Simulation summary

With r²SCAN+rVV10, we obtain for the (010) face of Pd(SO₄)₂ in C2/m (top layer 2 O, then PdS₂O₄) a tensile surface stress averaged over directions of 0.2 N/m. With r²SCAN+rVV10, we obtain for a chemically disordered alloy of AgIn₀.₂₅Ga₀.₇₅Te₂ in I4̄2d a mean nearest neighbour distances (In–Te) of 2.79 Å and a mean nearest neighbour distances (Ga–Te) of 2.64 Å. Calculations on the (110) face of SrLa₃MgAlO₈ in Amm2 (top layer SrLa₃MgAlO₈, then SrLa₃MgAlO₈, from the bulk band edges) with r²SCAN yield an ionization potential of 4.45 eV. Calculations on a neutral Te-site vacancy (VTe) in Sr₄Te₃S in P2/c (2f position, fractional coordinates 0.5, 0.87, 0.25, Te-rich chemical potential) with r²SCAN+rVV10 yield a formation energy of 4.55 eV. With r²SCAN with HSE06 band edges, we obtain for K on Ba's site in BaSnF6 in R-3 (in the growth that favours it most) (remark: further charges may be stable) a formation energy with Fermi level at valence band top (charge +1) of 1.90 eV, a formation energy with Fermi level at valence band top (charge 0) of 1.14 eV and a formation energy with Fermi level at valence band top (charge -1) of 3.40 eV. With r²SCAN+rVV10, we obtain for Y₃C in Immm a magnetic moment of 0.00 μB/atom. Calculations on Zn on Cd's site in CdZn3O4 in Pmn21 (in the growth that favours it most) with r²SCAN with HSE06 band edges (remark: Its formation energy is below zero at every Fermi level, so either the crystal takes up this defect in bulk, or a competing phase that would limit it isn't listed) yield a formation energy with Fermi level in mid gap of -0.11 eV. With r²SCAN+rVV10 with HSE06 band edges, we obtain for Sr-site Ho (HoSr) in Sr₂MgSb₂ in Cmc2₁ (Wyckoff site 4a, (x, y, z) = (0, 0.03, 0), atomic chemical potentials minimizing the defect formation energy) a formation energy with Fermi level in mid gap of 0.22 eV. With HSE06, we obtain for an O-site vacancy (VO) in pyroxene CaZnGe₂O₆ (8f site at (0.14, 0.26, 0.66)) (remark: further charges may be stable) a transition level above valence band (+2/0) of 2.52 eV and a transition level below conduction band (+2/0) of 1.98 eV. With r²SCAN with HSE06 band edges, we obtain for Se-site N (NSe) in Cu₂Al₂TeSe₃ in C2 (2b lattice site, (x, y, z) = (0, 0.76, 0.5), growth limit where this defect forms most easily) a formation energy with Fermi level in mid gap of 1.93 eV. With HSE06, we obtain for the vacancy–Mg complex (VSi–MgSi) in 4H-SiC in P6₃mc (remark: Mg_Si–v_Si(+2) can rearrange into a lower defect; Mg_Si–v_Si can rearrange into a lower defect; at or just beyond a band edge in HSE06) a transition level above valence band (+2/+1) of 0.00 eV and a transition level below conduction band (+2/+1) of 3.14 eV. Calculations on Se-site As (AsSe) in NaSmSe₂ in R3̄m with r²SCAN+rVV10 with HSE06 band edges yield a unpaired electrons (charge +3) of 0.00, a unpaired electrons (charge 0) of 1 and a unpaired electrons (charge -1) of 0.00. Calculations on the (101) face of CO₂ in P4₂/mnm (top layer O, then C) with r²SCAN+rVV10 yield a surface energy of 0.11 J/m2. Calculations on the (101) face of Na₆(PO₄)₂·H₂O in C2/c (top layer NaO, then Na) with r²SCAN yield a surface energy of 0.49 J/m2. With HSE06, we obtain for the (001) face of Ca₃Mn₂O₆ in I4/mmm (top layer Mn, then 2 O, from the bulk band edges) an electron affinity of 1.81 eV. With r²SCAN, we obtain for a chemically disordered alloy of Sc₀.₂₃₃Mg₀.₇₆₇Se in Fm3̄m a volume of 20.6 Å³/atom.